DFT-r2SCAN gives trigonal TiCo<sub>3</sub>Ga<sub>2</sub> (#164) a titanium electric field gradient (V<sub>zz</sub>) of -0.23 ×10²¹ V/m², a η<sub>Q</sub>(Ti) of 0.88, an absolute value of the nuclear quadrupole coupling constant of titanium of 1.36 MHz and a maximum titanium nuclear quadrupole resonance (NQR) frequency of 0.267 MHz. DFT-r2SCAN predicts that orthorhombic Sc<sub>3</sub>PtSi<sub>3</sub> (#62) has a ⟨q<sub>Bader</sub>⟩(Sc) of 1.51 e, a ⟨q<sub>Bader</sub>⟩(Pt) of -1.96 e and a ⟨q<sub>Bader</sub>⟩(Si) of -0.86 e. DFT-r2SCAN predicts that tetragonal CaMgAu<sub>6</sub> (#123) has an absorption cross section per particle volume (C<sub>abs</sub>/V) for a small sphere immersed in water, 400 to 700 nm of 30 μm²/μm³ and an absorption cross section per particle volume (C<sub>abs</sub>/V) for a small sphere immersed in water, 700 to 1350 nm of 2.1 μm²/μm³. DFT-HSE06 gives rhombohedral Ba<sub>7</sub>Ti(BO<sub>3</sub>)<sub>6</sub> (#148) a theoretical smallest valence-to-conduction band separation at the same k-point of 4.38 eV and a theoretical electronic band gap E<sub>g</sub> with SOC included of 4.36 eV. DFT-r2SCAN predicts that YAcCo4B4 (P4/mmm) has an ε<sub>2</sub> at 3 eV excluding the intraband (Drude) term of 9.5 and an ε<sub>2</sub> at 5 eV excluding the intraband (Drude) term of 7.1. DFT-r2SCAN gives trigonal MnCo<sub>3</sub>Ga<sub>2</sub> (#164) (remark: metallic, and in good metals electrons carry most of the heat) a B/G ratio of 2.08, a speed of sound (longitudinal) of 5.71 km/s, a speed of sound (transverse waves) of 3.09 km/s, a Debye velocity of 3.45 km/s, a Debye temperature T<sub>D</sub> of 454 K and a minimal lattice thermal conductivity (k<sub>min</sub>) of 1.3 W/(m K). DFT-r2SCAN predicts that hexagonal Sc<sub>6</sub>FeIn<sub>2</sub> (#189) has an iron electric field gradient (V<sub>zz</sub>) of 1.67 ×10²¹ V/m², a η<sub>Q</sub>(Fe) of 0.00, an indium electric field gradient (V<sub>zz</sub>) of 17.7 ×10²¹ V/m², a η<sub>Q</sub>(In) of 0.00, an absolute value of the nuclear quadrupole coupling constant of indium of 331 MHz and a maximum indium nuclear quadrupole resonance (NQR) frequency of 55.1 MHz. DFT-r2SCAN gives tetragonal NiCu<sub>2</sub>Zn<sub>5</sub> (#139) a B<sub>0</sub> of 134 GPa. DFT-r2SCAN gives rhombohedral Sc<sub>2</sub>Cu<sub>3</sub>Ga (#166) a real part of the relative permittivity at 633 nm of -5.2 and an imaginary part of the dielectric function at 633 nm of 12. DFT-r2SCAN gives Pt3Bi4 (C2/m) a shortest Pt–Bi distance of 2.76 Å. DFT-r2SCAN predicts that monoclinic CuGaTeS (#9) has an energy spacing of the two uppermost valence bands of 0.08 eV. DFT-r2SCAN predicts that monoclinic Ni<sub>5</sub>Pt (#8) has an abs(m<sub>spin</sub>) on Ni (SOC) of 0.85 Bohr magnetons, an abs(m<sub>spin</sub>) on Pt (SOC) of 0.34 Bohr magnetons and a total spin magnetic moment with spin-orbit coupling of 4.22 μB per formula unit. r²SCAN+rVV10 gives orthorhombic Ca<sub>2</sub>Ge<sub>2</sub>Bi (#65) an ε<sub>2</sub> at 3 eV excluding the intraband (Drude) term of 14 and an ε<sub>2</sub> at 5 eV excluding the intraband (Drude) term of 6.8. DFT-r2SCAN predicts that tetragonal LaNiIn<sub>5</sub> (#123) has a B<sub>0</sub> of 66 GPa. r²SCAN+rVV10 gives SnIrSe4 (C2/m) an elastic constant C<sub>44</sub> of 39.1 GPa, an elastic constant C<sub>55</sub> of 13.1 GPa, an elastic constant C<sub>66</sub> of 9.3 GPa, an elastic constant C<sub>15</sub> of 2.3 GPa, an elastic constant C<sub>25</sub> of -7.2 GPa and an elastic constant C<sub>35</sub> of -17.0 GPa. DFT-r2SCAN gives LaY2Si4 (Immm) a position of the reflectivity dip of 470 nm and a dip reflectance of 39 %.